{"formula": "surface-fluorinated monoclinic ZrO₂(1̄11) (F coverage: 18.0 atoms/nm²)", "case": "reaction Zr* + THF(g) → Zr(THF)* at a top Zr atom (originally bonded to 6 F; already out on the surface, 6.4 Å from its lattice site), in a rebuilt form of the surface, 1.33 nm² cell", "xc": "RPBE//r²SCAN+rVV10", "remark": "not checked against measurements; includes a rearrangement of the surface; the surface has many rebuilt forms, and lower ones may exist; the surface is metastable, as it has a lower form", "ΔE of ligand uptake [eV]": -0.04}
{"formula": "fluorinated bixbyite In₂O₃(111) with 3.4 F/nm²", "case": "reaction In* + PEt3(g) → In(PEt3)* at a top In atom (originally bonded to 3 O and 3 F), 1.78 nm² cell", "xc": "RPBE//r²SCAN+rVV10", "remark": "not checked against measurements; a state may be metastable", "ΔE of ligand uptake [eV]": 0.20}